perovskite TlCrO3
functional: DFT (r2SCAN)
modulus of rigidity: 90 GPa
modulus of elasticity in tension: 234 GPa

intermetallic TaNiPt2 [I4/mmm]
functional: DFT (r2SCAN)
modulus of rigidity: 120 GPa
modulus of elasticity in tension: 314 GPa

intermetallic TaMn3 [P3m1]
functional: DFT (r2SCAN)
modulus of rigidity: 103 GPa
modulus of elasticity in tension: 233 GPa

scandium titanium nitride Sc4TiN5 [I4/mmm]
functional: DFT (r2SCAN)
modulus of rigidity: 178 GPa
modulus of elasticity in tension: 422 GPa

strontium aluminum oxide Sr2AlO4 [I4/mmm]
functional: DFT (r2SCAN)
modulus of rigidity: 64 GPa
modulus of elasticity in tension: 164 GPa

Ca7Zr(BO3)6 [R-3]
functional: DFT (r2SCAN)
modulus of rigidity: 35 GPa
modulus of elasticity in tension: 96 GPa

intermetallic Fe4Ni5Zn [Pmmm]
functional: DFT (r2SCAN)
modulus of rigidity: 83 GPa
modulus of elasticity in tension: 216 GPa

rubidium silver niobium selenide Rb2AgNbSe4 [Fddd]
functional: r2SCAN+rVV10
modulus of rigidity: 9 GPa
modulus of elasticity in tension: 23 GPa

intermetallic ZrMo7 [Im-3m]
functional: DFT (r2SCAN)
modulus of rigidity: 104 GPa
modulus of elasticity in tension: 273 GPa

intermetallic Th3Pt5 [P-62m]
functional: DFT (r2SCAN)
modulus of rigidity: 41 GPa
modulus of elasticity in tension: 112 GPa

niobium nickel antimonide NbNi15Sb4 [C2/m]
functional: DFT (r2SCAN)
modulus of rigidity: 63 GPa
modulus of elasticity in tension: 171 GPa

strontium lanthanum telluride SrLa2Te4 [I-42d]
functional: r2SCAN+rVV10
modulus of rigidity: 27 GPa
modulus of elasticity in tension: 69 GPa

lead yttrium fluoride PbY2F8 [C2/m]
functional: DFT (r2SCAN)
modulus of rigidity: 25 GPa
modulus of elasticity in tension: 69 GPa

chromium zirconium sulfide CrZr3S6 [R-3]
functional: DFT (r2SCAN)
modulus of rigidity: 42.6 GPa
modulus of elasticity in tension: 102 GPa

iron nickel phosphide FeNiP [P-62m]
functional: DFT (r2SCAN)
modulus of rigidity: 78 GPa
modulus of elasticity in tension: 202 GPa

sodium barium arsenide NaBaAs [P-62m]
functional: DFT (r2SCAN)
modulus of rigidity: 23 GPa
modulus of elasticity in tension: 55 GPa